DFT results

- Sr2CaCu2O4Cl2 in I4/mmm: HSE06 calculated energy band gap 2.54 eV
- YAuGeTe3 in Cmcm, no. 63: HSE06 calculated energy band gap 0.00 eV
- Rb3LiSi4 in Pnma: HSE06 calculated energy band gap 1.96 eV
- TlRuOCl4 in C2/m, no. 12: HSE06 calculated energy band gap 0.00 eV